Simulation summary

Si2N2O in Cmc21, vacancy of N, charge 0, spin 1/2, about C1 symmetry, nucleus: Si with 1 O at 1.65 Å and 2 N at 1.77 Å, 2.77 Å from the atom with the most spin; PBEsol on HSE06 geometries (remark: a lower, rearranged state exists; the state is in doubt; the isotropic part lacks core polarization); ²⁹Si Fermi contact term 17.3 MHz; anisotropic ²⁹Si hyperfine constant b (A∥ = a + 2b) -7.90 MHz
silicon (Si), C_i, charge -1, spin 1/2, about Cs symmetry, nucleus: Si with 1 C at 1.76 Å and 2 Si at 2.28 Å, with the most spin; DD-PBE0 on HSE06 geometries (remark: the isotropic part lacks core polarization); ²⁹Si Fermi contact term -101 MHz; anisotropic ²⁹Si hyperfine constant b (A∥ = a + 2b) -37.6 MHz
beta-Si3N4 in P63/m, Sn on Si's site, charge -1, spin 1/2, about Cs symmetry, nucleus: Si with 4 N at 1.69 to 1.77 Å, 3.0 Å from the atom with the most spin, mean of 2 alike; DD-PBE0 on HSE06 geometries (remark: this charge is never the stable one; the isotropic part lacks core polarization); ²⁹Si Fermi contact term -2.12 MHz; anisotropic ²⁹Si hyperfine constant b (A∥ = a + 2b) -0.96 MHz
low quartz (silicon dioxide), H_i–F_i complex, charge +1, spin 1/2, about C1 symmetry, nucleus: Si with 4 O at 1.60 to 1.63 Å, 3.06 Å from the atom with the most spin; DD-PBE0 on HSE06 geometries (remark: HSE06, which gave the structure, may spread the hole too far; the isotropic part lacks core polarization); ²⁹Si Fermi contact term 1.40 MHz; anisotropic ²⁹Si hyperfine constant b (A∥ = a + 2b) -0.62 MHz
zinc-blende SiGe in F-43m, interstitial Si, an ordered alloy, charge +1, spin 1/2, about C1 symmetry, nucleus: Si with 4 Ge at 2.39 to 2.41 Å, 3.29 Å from the atom with the most spin; PBEsol on HSE06 geometries (remark: this charge is never the stable one; sensitive to the k-mesh; the isotropic part lacks core polarization); ²⁹Si Fermi contact term -12.3 MHz; anisotropic ²⁹Si hyperfine constant b (A∥ = a + 2b) 0.38 MHz
4H-silicon carbide, C_i–B_Si complex, 4H polytype, charge 0, spin 1/2, on the hexagonal site of Si, about Cs symmetry, nucleus: Si with 4 C at 1.87 to 1.94 Å, 2.94 Å from the atom with the most spin, mean of 2 alike; r2SCAN on HSE06 geometries (remark: the isotropic part lacks core polarization); ²⁹Si Fermi contact term -89.7 MHz; anisotropic ²⁹Si hyperfine constant b (A∥ = a + 2b) -5.55 MHz
hafnium orthosilicate (HfSiO4) in I41/amd, #141, N_O, charge +2, spin 1/2, about C1 symmetry, nucleus: Si with 3 O at 1.59 to 1.60 Å and 1 N at 1.84 Å, 1.84 Å from the atom with the most spin; hybrid DFT (HSE06) (remark: a lower, rearranged state exists; the isotropic part lacks core polarization); ²⁹Si Fermi contact term 22.3 MHz; anisotropic ²⁹Si hyperfine constant b (A∥ = a + 2b) 0.14 MHz